Computed values

## ruthenium monosilicide (RuSi) (space group Pm-3m, No. 221), cadmium diffusion by exchange with a vacancy, Ru-site substitutional–vacancy pair, vacancy also on the Ru site
PBEsol on r2SCAN geometries results
remark: not checked against measurements; activation energies built on it missed their lab check
migration barrier (in all three dimensions): 3.63 eV
top of the highest hop in which the guest moves (above the lowest guest-vacancy pair): 3.76 eV

## diffusion of the pair of substitutional Al and a vacancy on Ta sites in bulk WC-type TaN
RPBE results
remark: not checked against measurements; not relaxed in its magnetic state
migration barrier: 3.16 eV

## zirconium disilicide (ZrSi2) (space group Cmcm, No. 63), Zr_i defect
RPBE results
remark: the same calculation in r2SCAN missed its lab check on diffusion in compounds; a lower path may exist; the path runs obliquely to this direction
migration barrier (along c): 0.60 eV

## theta-aluminium oxide, interstitial chromium (Cr_i) diffusion, path: the lowest for long-range travel along one line, charge 0
hybrid DFT (HSE06) results
remark: not checked against measurements
migration barrier: 0.12 eV

## niobium trialuminide (NbAl3) (space group I4/mmm, No. 139), nickel diffusion by exchange with a vacancy, Al-site substitutional–vacancy pair, vacancy also on the Al site
DFT (r2SCAN) results
remark: not checked against measurements; activation energies built on it missed their lab check
migration barrier (within the (001) plane): 1.76 eV
upper bound on the migration barrier (in all three dimensions): 1.85 eV
top of the highest hop in which the guest moves (above the lowest guest-vacancy pair): 1.76 eV

## diffusion of the pair of substitutional Mn and a vacancy on Si sites in bulk C54 TiSi2
DFT-PBEsol results
remark: not checked against measurements
migration barrier: 0.74 eV

## titanium aluminum nitride Ti2AlN (space group P63/mmc, No. 194), interstitial zinc (Zn_i) diffusion
DFT (r2SCAN) results
remark: not checked against measurements
migration barrier (within the (001) plane): 0.39 eV
upper bound on the migration barrier (in all three dimensions): 6.91 eV
solution energy at the highest saddle (against bulk Zn): 1.93 eV

## c-boron nitride, interstitial chromium (Cr_i) diffusion, path: the lowest for long-range travel, charge +2
hybrid DFT (HSE06) results
remark: not checked against measurements
migration barrier: 2.37 eV
migration volume (positive if pressure raises the barrier): 1.3 Å³
slope of the migration barrier with tensile biaxial strain in the (001) plane (minimum over orientations): -65 meV/%
slope of the migration barrier with tensile biaxial strain in the (001) plane (maximum over orientations): -22 meV/%
slope of the migration barrier with tensile strain under uniaxial stress along [110] (minimum over orientations): -257 meV/%
slope of the migration barrier with tensile strain under uniaxial stress along [110] (maximum over orientations): 161 meV/%

## RhAl (space group Pm-3m), Mo migration by the vacancy mechanism, on Al's site, paired with a vacancy of Al
optB86b-vdW on r2SCAN geometries results
remark: not checked against measurements; activation energies built on it missed their lab check
migration barrier (in all three dimensions): 2.92 eV
top of the highest hop in which the guest moves (above the lowest guest-vacancy pair): 2.92 eV

## magnesia (MgO), interstitial sulfur (S_i) diffusion, path: the lowest for long-range travel within one plane, charge +2
DFT-PBEsol results
remark: not checked against measurements
migration barrier: 0.25 eV

## diffusion of the pair of substitutional Al and a vacancy on Co sites in bulk fluorite CoSi2
RPBE results
remark: not checked against measurements; the defect's lowest form includes an antisite, and might come apart; a path might leave an antisite behind; may depend on the cell's width
migration barrier: 2.35 eV

## Ni3Si (space group Pm-3m), Ge migration by the vacancy mechanism, starting from Ge on Ni's site and a vacancy of Ni, whose lowest pair has Ge moved to Si's site
optB86b-vdW on r2SCAN geometries results
remark: not checked against measurements; an upper bound; activation energies built on it missed their lab check
migration barrier (in all three dimensions): 1.01 eV
top of the highest hop in which the guest moves (above the lowest guest-vacancy pair): 0.81 eV

## Ta2C (space group P-3m1), Mg migration by the vacancy mechanism, on Ta's site, paired with a vacancy of Ta
RPBE on r2SCAN geometries results
remark: not checked against measurements; activation energies built on it missed their lab check
migration barrier (within the (001) plane): 3.65 eV
upper bound on the migration barrier (in all three dimensions): 6.14 eV
top of the highest hop in which the guest moves (above the lowest guest-vacancy pair): 2.59 eV

## tungsten silicide (WSi2) (space group I4/mmm, No. 139), yttrium diffusion by exchange with a vacancy, W-site substitutional–vacancy pair, vacancy also on the W site
PBEsol on r2SCAN geometries results
remark: not checked against measurements; an upper bound; activation energies built on it missed their lab check
migration barrier (within the (001) plane): 6.11 eV
upper bound on the migration barrier (in all three dimensions): 9.56 eV
top of the highest hop in which the guest moves (above the lowest guest-vacancy pair): 5.88 eV

## titanium tantalum nitride TiTaN2 (space group I41/amd, No. 141), interstitial indium (In_i) diffusion, atomically ordered alloy
optB86b-vdW on r2SCAN geometries results
remark: not checked against measurements
migration barrier (along [100]): 1.78 eV
migration barrier (in all three dimensions): 2.30 eV
solution energy at the highest saddle (against bulk In): 14.41 eV
energy of the true interstitial above the lowest form, where it takes a host atom's site: 0.33 eV
migration barrier as a true interstitial, never resting on a host atom's site: 1.84 eV

## diffusion of the pair of substitutional S and a vacancy on Ir sites along the Σ5 (310)[001] symmetric tilt grain boundary in CsCl-type IrAl
RPBE results
remark: not checked against measurements; a lower path may exist
migration barrier (along [001]): 2.23 eV

## diffusion of the pair of substitutional Si and a vacancy on Al sites along the (211) twin boundary in θ-CuAl2
RPBE results
remark: not checked against measurements; a lower path may exist
migration barrier (along [01-1]): 0.75 eV
migration barrier (in the plane, perpendicular to [01-1]): 0.75 eV
migration barrier in the easiest direction minus the bulk's: 0.05 eV
migration barrier in the easiest direction minus the bulk's, plus the segregation energy: -0.53 eV

## diffusion of the Ti vacancy along the coincidence interface of C54 TiSi2(001) with N-terminated wurtzite AlN(000-1), surface cells 4:9, twist θ = 0.1°, ε(AlN) = 2.5% and 1.9%, a < b < c
DFT-PBEsol results
remark: the same calculation in r2SCAN missed its lab check; an idealized interface
migration barrier (along [110]): 1.52 eV
migration barrier (in the plane, perpendicular to [110]): 1.52 eV
migration barrier in the easiest direction minus the bulk's: -2.32 eV
migration barrier in the easiest direction minus the bulk's, plus the segregation energy: -4.26 eV

## iridium dioxide (IrO2) (space group P42/mnm, No. 136), interstitial silver (Ag_i) diffusion
DFT (r2SCAN) results
remark: not checked against measurements; a structure wasn't relaxed in its final electronic state
migration barrier (along [001]): 0.05 eV
migration barrier (in all three dimensions): 2.59 eV
solution energy at the highest saddle (against bulk Ag): 5.82 eV

## rhodium monosilicide (RhSi) (space group Pnma, No. 62), interstitial cadmium (Cd_i) diffusion, b is the shortest and c the longest lattice vector
PBEsol on r2SCAN geometries results
remark: not checked against measurements
migration barrier (along [010]): 1.52 eV
migration barrier (within the (100) plane): 1.71 eV
migration barrier (in all three dimensions): 1.92 eV
solution energy at the highest saddle (against bulk Cd): 5.75 eV

## Mo3Si (space group Pm-3n), Ru migration by the interstitial mechanism
RPBE on r2SCAN geometries results
remark: not checked against measurements
migration barrier (in all three dimensions): 1.49 eV
solution energy at the highest saddle (against bulk Ru): 7.01 eV

## diffusion of the interstitial O along the Σ7 (321)[-111] symmetric tilt grain boundary in CsCl-type NiAl
DFT (r2SCAN) results
remark: not checked against measurements; some host atoms leave their sites in the lowest form
migration barrier (along [-111]): 0.48 eV
migration barrier (along [1-45]): 1.54 eV
migration barrier in the easiest direction minus the bulk's: 0.42 eV
migration barrier in the easiest direction minus the bulk's, plus the segregation energy: -1.13 eV

## tantalum metal (Ta) (space group Im-3m, No. 229), iron diffusion by exchange with a vacancy, Ta-site substitutional–vacancy pair, vacancy also on the Ta site
RPBE on r2SCAN geometries results
remark: not checked against measurements
migration barrier (in all three dimensions): 1.38 eV
top of the highest hop in which the guest moves (above the lowest guest-vacancy pair): 1.38 eV
solute-vacancy binding energy (positive if they attract): 0.35 eV

## V2N (space group P-31m), Zr migration by the vacancy mechanism, on V's site, paired with a vacancy of V
optB86b-vdW on r2SCAN geometries results
remark: not checked against measurements; activation energies built on it missed their lab check
migration barrier (along [001]): 2.58 eV
upper bound on the migration barrier (in all three dimensions): 2.63 eV
top of the highest hop in which the guest moves (above the lowest guest-vacancy pair): 1.76 eV

## diffusion of the B interstitial or interstitialcy along the Σ3 (112)[1-10] symmetric tilt grain boundary in diamond-cubic Si, charge 0
hybrid DFT (HSE06) results
remark: not checked against measurements
migration barrier (along [1-10]): 1.14 eV
migration barrier (along [11-1]): 1.49 eV

## diffusion of the pair of substitutional S and a vacancy on Sc sites along the Σ5 (310)[001] symmetric tilt grain boundary in L12 Al3Sc
DFT (r2SCAN) results
remark: not checked against measurements; a path might leave an antisite behind; a lower path may exist
migration barrier (along [1-30]): 3.72 eV

## rhombohedral lanthanum aluminum oxide (space group R-3c, No. 167), interstitial silicon (Si_i) diffusion, path: the lowest for long-range travel, charge 0
DFT (r2SCAN) results
remark: depends on the cell's size; not checked against measurements
migration barrier: 1.54 eV

## dinickel silicide (Ni2Si) (space group Pnma, No. 62), silver diffusion by exchange with a vacancy, at a Ni lattice site with a paired Ni vacancy, cell axes ordered b < a < c
DFT (r2SCAN) results
remark: not checked against measurements; activation energies built on it missed their lab check
migration barrier (along [010]): 1.30 eV
upper bound on the migration barrier (within the (001) plane): 1.45 eV
upper bound on the migration barrier (in all three dimensions): 1.65 eV
top of the highest hop in which the guest moves (above the lowest guest-vacancy pair): 1.25 eV

## niobium mononitride (NbN) (space group P-6m2, No. 187), silver diffusion by exchange with a vacancy, N-site substitutional–vacancy pair, vacancy also on the N site
PBEsol on r2SCAN geometries results
remark: not checked against measurements; an upper bound; activation energies built on it missed their lab check
migration barrier (within the (001) plane): 2.82 eV
upper bound on the migration barrier (in all three dimensions): 4.35 eV
top of the highest hop in which the guest moves (above the lowest guest-vacancy pair): 1.20 eV

## nickel disilicide (NiSi2) (space group Fm-3m, No. 225), interstitial tungsten (W_i) diffusion
PBEsol on r2SCAN geometries results
remark: not checked against measurements
migration barrier (in all three dimensions): 5.45 eV
solution energy at the highest saddle (against bulk W): 6.19 eV

## diffusion of the interstitial B along the (110) twin boundary in MnP-type NiSi
DFT-PBEsol results
remark: not checked against measurements; the defect's lowest form includes an antisite, and might come apart; some host atoms leave their sites in the lowest form
migration barrier (along [001]): 0.65 eV
migration barrier (along [1-10]): 0.65 eV
migration barrier in the easiest direction minus the bulk's: -0.35 eV
migration barrier in the easiest direction minus the bulk's, plus the segregation energy: -0.72 eV

## tantalum heminitride (Ta2N) (space group P-31m, No. 162), interstitial zinc (Zn_i) diffusion
DFT (r2SCAN) results
remark: not checked against measurements
migration barrier (within the (001) plane): 1.50 eV
migration barrier (in all three dimensions): 2.94 eV
solution energy at the highest saddle (against bulk Zn): 7.02 eV
energy of the true interstitial above the lowest form, where it takes a host atom's site: 0.03 eV
migration barrier as a true interstitial, never resting on a host atom's site: 1.47 eV